DFT results

Calculations on a loss peak (mostly the O-H stretch of hydrogen-bonded OH bonded to Si; the lower in wavenumber of 2 such) in the infrared difference spectrum (after less before, reacting groups only, field normal to the surface, 20 cm-1 line width) of the step B-O-H* + HfCl4 → B-O-HfCl3* + HCl (earlier: BCl3 binds at O-H and loses Cl as HCl, then H2O replaces the grafted group's Cl with OH, releasing HCl (twice)) on α-cristobalite SiO2(101) surface with 4.9 single silanol groups per nm² (1.6 nm² surface cell) with r2SCAN+rVV10 (remark: such values missed their lab check in r2SCAN+rVV10; the product may have lower forms) yield a harmonic wavenumber of 3561 cm-1.